DFT results

Compound & Space group & Case & Method & Remark & Surface energy [J/m2] \\
\hline
LaPd$_2$Pb & Pmma & (001) face & r²SCAN & - & 0.5 \\
La$_6$Rh$_5$ & P-31c & (11-20) face & r²SCAN & - & 0.9 \\
HfTi5N5 & C2/m & (20-1) surface & r²SCAN & - & 1.7 \\
TiReB$_3$ & Cmcm & (010) face & GGA-PBEsol & - & 2.8 \\
CsY$_2$CuSe$_4$ & Cmcm & (130) face, same orientation, cut at a different position & r²SCAN+rVV10 & may be polar & 0.8 \\
Y2Bi4O8Te & P4/mmm & (001) surface & r²SCAN+rVV10 & - & 0.4 \\
Li2HgSn2F12 & P312 & (20-21) surface & r²SCAN+rVV10 & - & 0.6 \\
CuCrO$_4$ & Imma & (001) face & r²SCAN+U+rVV10 & - & 0.3 \\
TiGe2 & Cmcm & (041) surface & r²SCAN & - & 1.1 \\
HfAsN & Cmcm & (130) face & r²SCAN & - & 1.0 \\
NaLa$_2$Sb$_3$SeI & C2/m & (001) face & r²SCAN+rVV10 & - & 0.2 \\
Zn12As7Te2 & C2/m & (110) surface & GGA-PBEsol & - & 0.5 \\
Be$_4$GeN$_4$ & P4$_2$/nmc & (001) face & r²SCAN & - & 1.8 \\
SrPd$_2$As$_2$ & I4/mmm & (110) face & r²SCAN & - & 0.8 \\
BeRh$_2$O$_4$ & Pnma & (210) face & r²SCAN & - & 2.2 \\
CaMgAlPN$_4$ & P3$_1$ & (01-11) face & r²SCAN & - & 2.1 \\
Ti$_7$GeO$_{16}$ & Cm & (001) face & r²SCAN & - & 0.7 \\
CsBiTe$_2$ & P6$_3$/mmc & (10-10) face & r²SCAN+rVV10 & - & 0.3 \\
In$_2$GaN$_3$ & Pna2$_1$ & (010) face & r²SCAN & - & 1.6 \\
FeZr$_6$Br$_{12}$ & R-3 & (01-12) face & r²SCAN+rVV10 & - & 0.2 \\
MgNb$_2$Ir$_2$Zn$_3$ & I-42d & (112) face & r²SCAN & may be polar & 2.0 \\
Al$_2$SiO$_2$N$_2$ & P4$_1$22 & (110) face & r²SCAN & - & 1.6 \\
AgPdF$_4$ & C2/m & (111) face & r²SCAN & - & 0.4 \\
Cs$_3$BiS$_3$ & P2$_1$3 & (201) face & r²SCAN & - & 0.2 \\